First-principles data

compound, system, functional, remark, "decimal logarithm of the per-second rate at which the extra oxide ion moves on over the lowest barrier, charge -2, at 100 °C", "decimal logarithm of the per-second rate at which the extra oxide ion moves on over the lowest barrier, charge -2, at 250 °C", "decimal logarithm of the per-second rate at which the extra oxide ion moves on over the lowest barrier, charge -2, at 400 °C"
a-Ga-Zn-O (Ga:Zn = 1:1) containing an O_i defect, mean of the values at the individual sites, r2SCAN + transition-state theory, "a learned potential made the glass; not checked against measurements; a lower hop is often missed; leaves out hops that are too fast for the theory, which lowers the mean", 1.4, 4.7, 6.6